* alpha-cristobalite silica (P41212, no. 92): r²SCAN relative total energy (P6422 phase taken as zero) -3.56 meV atom⁻¹
* carbon dioxide (P6222, no. 180): MS2 relative total energy (P6422 phase taken as zero) 0.00 meV atom⁻¹